First-principles data

crystal	space group	case	functional	N(E) within ~0.2 eV of E_F [states/eV per atom]
MoW7	P4/mmm	-	PBEsol	0.518
YZr8	P6/mmm	on the lattice of ScZr8	HSE06	0.456